Simulation summary

| formula | symmetry | functional | compression modulus [GPa] |
|---|---|---|---|
| VPd2Zn | Fmmm | PBEsol | 179 |
| tetragonal LaY5Al4 | P4/mmm | PBEsol | 53 |
| tetragonal Cs2TaSBr5 | I4mm | PET-OMat-S+D3(BJ) (machine-learned potential) | 13 |
| Lu2Y2GaN5 | R-3m | PBEsol | 182 |